Simulation summary

* Mg8SeTe7 (space group R3m, #160): PBEsol E_form -0.86 eV per atom
* carbon dioxide (CO2) (space group P4_2/mnm, #136), pressure: 2 GPa: HSE06+D3 calculated VBM–CBM gap 8.42 eV